Calculated properties

crystal & space group & measured & method & remark & result \\
\hline
cubic nickel oxide (NiO) & Fm-3m & ordered moment 2 μB (rock salt, for Ni) & PBE & not the ground state & mean magnitude of the group velocity on the Fermi surface 2.884 10⁵ m/s; largest single-site spin moment (m$_{max}$) 1.448 Bohr magnetons \\
NaPb3 & Pm-3m & - & PBEsol & doubtful & mean magnitude of the group velocity on the Fermi surface 5.998 10⁵ m/s \\
cubic intermetallic Cu$_{3}$Ni & Pm-3m & - & WC & doubtful & mean magnitude of the group velocity on the Fermi surface 4.833 10⁵ m/s \\
AuCu3-type YSn3 & Pm-3m & - & PBEsol & - & mean magnitude of the group velocity on the Fermi surface 7.185 10⁵ m/s \\
rhombohedral intermetallic PdAu & R-3m & - & PBE & - & mean magnitude of the group velocity on the Fermi surface 5.144 10⁵ m/s \\
hexagonal hafnium nitride (HfN) & P6$_{3}$/mmc & - & MS2 & doubtful & mean magnitude of the group velocity on the Fermi surface 6.662 10⁵ m/s \\
tetragonal intermetallic TiRuNiGa & P4mm & - & PBEsol & doubtful & mean magnitude of the group velocity on the Fermi surface 3.592 10⁵ m/s \\
trigonal titanium chromium antimonide (TiCrSb$_{2}$) & P-3m1 & - & LDA & - & mean magnitude of the group velocity on the Fermi surface 2.219 10⁵ m/s; largest single-site spin moment (m$_{max}$) 2.248 Bohr magnetons \\